Calculated properties

HSE06@PBE run on SnGeSi2O8 (Immm) finished: computed largest Eg near the Fermi energy = 4.516 eV, computed E_gap (HOMO-LUMO) = 4.516 eV
PBE run on InAlPAs (R3m), As_In⁰, 28-atom cell finished: computed largest Eg near the Fermi energy = 0.740 eV, computed E_gap (HOMO-LUMO) = 0.740 eV